DFT results

Crystal	Symmetry	Functional	Static dielectric constant	experiment
Sc$_6$Si$_{10}$O$_{29}$	C2	r²SCAN	9.0	-
Mn$_2$TiO$_6$	P4$_2$/mnm	r2SCAN+U, with HSE06's ε∞	29.9	-
TiSn$_7$O$_{16}$	Immm	r2SCANh	15.1	-
NaGdFe$_2$Ti$_4$O$_{12}$	P4$_2$mc	r2SCAN+U, with HSE06's ε∞	64.1	-
BaAcScZrO6	P1	r²SCAN	33.6	-
MnV5O12	Pm	r2SCAN+U, with HSE06's ε∞	138.7	-
Na$_2$NiC$_4$	C2/m	HSE	11.4	-
TiO(SeO$_3$)	C2/m	r2SCAN+D4	29.3	-
Na$_5$Ba$_4$SrMg$_5$Ga$_5$Se$_{20}$	P1	r²SCAN	11.5	-
BiAl2Te4	P4/nnc	r²SCAN	17.2	-
CuIn$_2$AlO$_5$	P-6m2	r²SCAN	8.8	-
CaCuZnTa$_2$N$_5$	Cc	HSE	12.6	-
GeWO$_4$	P-42$_1$m	r2SCANh	20.3	-
KCuMgSiS$_4$	Pc	r²SCAN	7.6	-
ZnO$_2$ (zinc peroxide)	Pa-3	r2SCANh	9.5	-
Rb$_2$Ba$_2$FeNb$_3$O$_{12}$	R3m	PBEsol+U	210.9	-
WO3	P212121	r²SCAN	55.4	WO3 (P21/c): static permittivity 300
calcite-type lutetium borate	-	PBE0	11.1	-
LiBi$_3$S$_5$	P-1	r2SCAN+rVV10	97.3	-
Al$_4$SiTe$_4$	I-4	HSEsol	10.0	-
Ga2V4O13	C2/m	r2SCAN+U	46.6	-
boehmite (aluminum oxyhydroxide)	Cmc2$_1$	r²SCAN	7.1	-
Ba3SiO	P63/m	r²SCAN	35.7	-
wolframite indium tantalate	-	HSE	16.9	-